DFT (r2SCAN) run on low-density amorphous InGaZnO₄ (5.53 g/cm³), O atom (bonded to 1 In, 1 Ga and 1 Zn; 2.86 Å from the defect) at interstitial H (charge -1; as H on metal; nearest metals Zn at 1.8 Å, In at 1.9 Å, Ga at 2.6 Å, Zn at 2.7 Å and Ga at 3.4 Å) (remark: not checked against measurements; a learned potential made the glass; usually not the lowest form at this charge; without the cell's charged background, about 0.2 eV higher per unit of positive charge; with the core hole its sign may differ) finished: initial-state O 1s binding energy relative to the average for oxygen in the defect-free film = 0.08 eV, defect-induced initial-state shift in the O 1s binding energy of the same atom = 0.21 eV
DFT (r2SCAN) run on In-Ga-Zn oxide (amorphous, 5:1:3 metal atomic ratio), O atom (bonded to 1 In, 1 Ga and 2 Zn; to 1 In, 1 Ga and 1 Zn without the defect; 3.92 Å from the defect) at an O vacancy (charge 0; the missing O was bonded to 4 In; nearest metals In at 1.7 Å, In at 1.9 Å, In at 2.1 Å, In at 2.6 Å and Zn at 3.2 Å) (remark: not checked against measurements; a learned potential made the glass; it may ionize in a larger cell; with the core hole its sign may differ) finished: initial-state O 1s binding energy relative to the average for oxygen in the defect-free film = 0.10 eV, defect-induced initial-state shift in the O 1s binding energy of the same atom = 0.23 eV